First-principles data

According to PBE, the (1 1 1) face of L12 Pd3Pb has a work function of 4.5 eV.

At the r2SCAN level, the (1 1 0) face of Pt3Si (I4/mcm, No. 140) shows a work function of 5.2 eV.